First-principles data

## bare C54-TiSi2(001), reaction [C4H7O]* + Hf(NMe2)4 → NMe2* + [C4H7O]Hf(NMe2)3* (Hf(NMe2)4 = tetrakis(dimethylamido)hafnium) at a full inhibitor layer of butanal (bound by butanal → C4H7O* + H*; 3.8 per nm²), less one molecule per cell,, 1.57 nm² cell, gas at 10 Pa
transition-state theory on optB88-vdW//r2SCAN+rVV10 results
remark: not checked against measurements; an unconfirmed saddle; the product can fall back, so it assumes a further step that takes 1 s; the slab has a lower form; with estimated vibrations
log10 of the net rate per site in s⁻¹ at 150 °C, for this reaction in the absence of competing ones: -13.8
log10 of the net rate per site in s⁻¹ at 250 °C, for this reaction in the absence of competing ones: -14.3
log10 of the net rate per site in s⁻¹ at 350 °C, for this reaction in the absence of competing ones: -15.0

## amorphous SiO2 with 4.1 OH/nm², reaction O-H* + HfCl4 → O-HfCl3* + HCl at a full inhibitor layer of HCOOH (bound by HCOOH + OH* → CHO2* + H2O; 4.1 per nm²), less one molecule per cell,, 10 Pa gas pressure, 1.45 nm² cell
transition-state theory on r2SCAN+rVV10 results
remark: not checked against measurements; one patch of a glass that a learned potential made; the slab has a lower form; with estimated vibrations
log10 of the net rate per site in s⁻¹ at 150 °C, for this reaction in the absence of competing ones: 4.2
log10 of the net rate per site in s⁻¹ at 250 °C, for this reaction in the absence of competing ones: 4.1
log10 of the net rate per site in s⁻¹ at 350 °C, for this reaction in the absence of competing ones: 4.0

## bare W(110), reaction MoCl5 → MoCl4* + Cl* at a full inhibitor layer of acetylacetone (enol) (bound by Hacac → C5H7O2* + ½ H2; 2.7 per nm²), less one molecule per cell,, 1.48 nm² cell, gas at 10 Pa
transition-state theory on r2SCAN+rVV10 results
remark: not checked against measurements; from a constrained structure, not a true saddle; other bonds change too; the product can fall back, so it assumes a further step that takes 1 s; with estimated vibrations
log10 of the net rate per site in s⁻¹ at 250 °C, for this reaction in the absence of competing ones: -0.9
log10 of the net rate per site in s⁻¹ at 400 °C, for this reaction in the absence of competing ones: -0.5
log10 of the net rate per site in s⁻¹ at 550 °C, for this reaction in the absence of competing ones: -0.2

## clean Cu(111), reaction Ru(EtCp)2 → C14H17Ru* + H* (by C-H scission; Ru(EtCp)2 = bis(ethylcyclopentadienyl)ruthenium) at a full inhibitor layer of benzenethiol (bound by PhSH → C6H5S* + ½ H2; 5.4 per nm²), less one molecule per cell,, 10 Pa gas pressure, 1.48 nm² cell
transition-state theory on r2SCAN+rVV10 results
remark: not checked against measurements; an unconfirmed saddle; assumes that the H is carried off; the inhibitors move aside, over an unknown barrier; with estimated vibrations
log10 of the net rate per site in s⁻¹ at 150 °C, for this reaction in the absence of competing ones: -24.1
log10 of the net rate per site in s⁻¹ at 250 °C, for this reaction in the absence of competing ones: -19.6
log10 of the net rate per site in s⁻¹ at 350 °C, for this reaction in the absence of competing ones: -16.5